DFT results

We ran LAK on r2SCAN geometries on an O atom (bonded to 3 Ga; 3.65 Å from the defect) at interstitial H (charge +1; as a hydroxyl; nearest metals Zn at 2.6 Å, In at 2.6 Å, In at 2.7 Å, Ga at 3.3 Å and Ga at 3.6 Å) in amorphous InGaZnO4 of low density (4.75 g/cm³) (remark: such values missed their lab check; a learned potential made the glass; includes a lasting rearrangement of the glass) and found that its nuclear quadrupole coupling constant C_Q of ¹⁷O is 4.74 MHz.